Calculated properties

TlScTe$_{2}$ in P6$_{3}$/mmc, #194 by r2SCAN+rVV10 -> theoretical density 6.65 g cm⁻³, energy of cohesion 3.95 eV atom⁻¹
ScAlO3 in P63/mmc by HSE06 hybrid DFT -> theoretical band gap 5.93 eV
K4LiNb3O10 in Cm by r2SCAN meta-GGA -> volume 14.6 Å³ per atom
LaNbO4 in P21/c by r2SCAN meta-GGA -> theoretical density 5.95 g cm⁻³, energy relative to competing phases 27 meV per atom, energy of cohesion 7.02 eV atom⁻¹; vs measured: LaNbO4 (monoclinic, C2/c): density 5.906 g/cm³ (powder, X-ray density, XRD unit cell)
Ra$_{2}$CuSbF$_{2}$ in P6$_{3}$/mmc, #194 by DFT (PBEsol) -> theoretical density 7.33 g cm⁻³
RbNa$_{3}$Mg$_{4}$F$_{12}$ in Cmcm, #63 by DFT (PBEsol) -> E$_{f}$ -3.22 eV atom⁻¹
LiPa7P4S12 in P1 by r2SCAN, on the structure from r2SCAN+rVV10 -> electronic contribution to the dielectric constant (r2SCAN) 13.08
Nb2V3Ga in Cm by r2SCAN meta-GGA -> E$_{f}$ -0.19 eV atom⁻¹
CaTl$_{3}$F in P4/nmm, #129 by r2SCAN+rVV10 -> magnetic moment per atom 0.00 μB/atom
NbFeCo$_{2}$ in P4/mmm, #123 by DFT (PBE) -> E$_{f}$ -0.12 eV atom⁻¹
Ti$_{3}$CN$_{2}$ in P6$_{3}$/mmc, #194 by r2SCAN meta-GGA -> volume 9.8 Å³ per atom
Ca4MgSi2N6 in C2/m by r2SCAN meta-GGA -> magnetic moment per atom 0.00 μB/atom
Sc$_{3}$Ta$_{3}$O$_{2}$Se$_{10}$ in P$\bar{1}$, #2 by r2SCAN+rVV10 -> magnetic moment per atom 0.00 μB/atom
SrIrGe$_{3}$ in I4mm, #107 by r2SCAN meta-GGA -> E$_{f}$ -0.58 eV atom⁻¹
mercury(I) oxide in P2$_{1}$/c, #14 by r2SCAN meta-GGA -> magnetic moment per atom 0.00 μB/atom
BaPdTi2O6 in Cmmm by r2SCAN+rVV10 -> E$_{f}$ -2.67 eV atom⁻¹